Fe3Ni5 (P4/mmm) by PET-OMat-S (machine-learned potential) → V/N 11 Å3/atom
SrAg2S2 (I4/mmm) by optB88-vdW → bulk elastic modulus 63 GPa
Rh₃Pt₂Ni (No. 156) by OFR2 (remark: not the ground state) → computed electronic band gap 0.0 eV
Sn₃As₄ (No. 215), external pressure of 2 GPa by MACE-MPA-0+D3(BJ) (machine-learned potential) → min. optical phonon freq. at Γ (imag. as negative) 48.57 1/cm
ZnN6 (C2) by DFT (r2SCAN) (remark: doubtful) → electron band mass 1.38 m₀
ZnMoSe₄ (No. 13) by PET-OMAD-S (machine-learned potential) → min. optical phonon freq. at Γ (imag. as negative) 39.68 1/cm
Mg₃HgZnS₅ (No. 160) by TASK → computed smallest valence-to-conduction band gap at the same k-point 2.384 eV
ordered GaSe₀.₅S₀.₅ (No. 8), -3% [100] uniaxial strain by HSE06+D3 → a 9.642 Å, cell length b 3.700 Å, c 5.823 Å, density ρ 4.142 g/cm3, mean nearest-neighbour distance 2.376 Å, shortest bond length from S to its first coordination sphere 2.347 Å
Cr₄VN₃ (No. 194) by DFT (r2SCAN) (remark: doubtful) → net magnetization 1.0 μB/atom
Mg₄SSe₂Te (No. 42) by DFT (r2SCAN) → V/N 27 Å3/atom
In₂Ga₃P₂Sb₃ (No. 160) by PET-MAD-S 1.6 (machine-learned potential) → V/N 28 Å3/atom
BaSrGe₂Se₄ (No. 10) by DFT (r2SCAN) → electron band mass 0.25 m₀
cubic perovskite SrVO₃, +0.5% [110] uniaxial strain by DFT-PBEsol (remark: doubtful) → net magnetization 0.1 μB/atom
ordered GeTe₀.₅S₁.₅ (No. 5), uniaxial [010] strain of +1%, laterally clamped by DFT-PBEsol (remark: doubtful) → harmonic mean of the directional hole effective masses 1.119 m₀
ordered WSe₁.₂₅Te₀.₇₅ (No. 8), +1.2% [010] uniaxial strain by r2SCAN+D3(BJ) → harmonic mean of the directional hole effective masses 0.948 m₀, energy relative to the unstrained structure 1.570 meV per atom, stress along the uniaxial loading direction (positive for tension) 1.900 GPa
SbAl₃N₂P₂ (No. 156) by r2SCAN+D4 → computed electronic band gap 0.0 eV